1. bare (110) face of tungsten, reaction [C6H6N]* + TaCl5 → Cl* + [C6H6N]TaCl4* at a full inhibitor layer of aniline (bound by aniline → C6H6N* + ½ H2; 2.7 per nm²), simulation cell cross-section 1.48 nm²: r²SCAN+rVV10 (remark: an unconfirmed saddle) Bader charge of the reacting W atom at the transition state 0.29 e, Bader charge of the reacting N atom at the transition state -1.27 e, Bader charge of the reacting Ta atom at the transition state 2.38 e, Bader charge of the reacting Cl atom at the transition state -0.67 e